PBEsol gives rock-salt TiC (Fm-3m) (at 12 GPa) a DOS near EF (about ±0.2 eV) of 0.146 states/eV per atom.
PBE predicts that TaNbSe3 (P21/m) (under uniaxial strain of +1.5% in the [010] direction) has a cell volume per atom of 21 Å3/atom.
PBE predicts that Sn3P4 (P63/m) has an elastic stiffness c44 of 13.35 GPa.
PBE gives SnSeS (Imma) a cell volume per atom of 27 Å3/atom.